Simulation summary

DFT (r2SCAN) run on wurtzite AlN, Al-site Si, Cs geometry, charge q = -1 finished: average Si–N bond length over 3 bonds to the defect Si = 1.808 Å, total magnetic moment (spin contribution) = 0 Bohr magnetons